First-principles data

## interstitial H in amorphous InGaZnO4 of low density (5.24 g/cm³), charge -1, as a hydroxyl whose O is bonded to In at 2.12 Å, Zn at 2.19 Å, In at 2.32 Å, with the next O 2.29 Å from H
r2SCAN results
remark: a learned potential made the glass; this method's wavenumbers just missed their lab check
ω(O-H), harmonic stretch: 3694 cm-1
r(O–H): 0.967 Å
Bader charge of the hydrogen atom: 0.58 e